| Compound | Space group | System | Theory | Remark | Result |
|---|---|---|---|---|---|
| Pb5ZnSe6 | #12 | +1% uniaxial strain along [001] | GFN1-xTB (tight binding) | - | cell volume per atom 26 Å3/atom |
| RbOsF6 | #166 | - | LAK | doubtful: it includes the strain energy of another functional's geometry | formation energy -2.5 eV/atom |